First-principles data

Formula	Functional	Remark	E_f(Cl_Al) vs. HCl(g) − 0.5 H₂(g) and solid Al [eV]	Solute segregation energy (zero at the corresponding site 5.8 Å deep, negative where this site is more stable) [eV]
one Cl atom replacing one Al atom 2.8 Å under the Al-terminated (100) face of RuAl	r2SCAN+rVV10 on rescaled rev-vdW-DF2 geometries	the same calculation in rev-vdW-DF2 missed its lab check on pure metals	4.99	-0.27